Simulation summary

compound  space group  case  method  result
cesium barium cadmium sulfide (Cs2BaCd2S4)  No. 12  -  hybrid DFT (HSE06)  crystal density 4.257 g/cm³; mean nearest-neighbour (NN) spacing 2.837 Å; lattice constant a 17.00 Å; lattice constant b 4.399 Å; lattice parameter c 8.433 Å; lattice parameter β (conventional cell) 110.7 deg
WAl5  P6322  Cu substituting for W, 1 in 6  r²SCAN+rVV10  D(E) averaged from about 0.4 eV below to about 0.4 eV above EF 0.271 states/eV per atom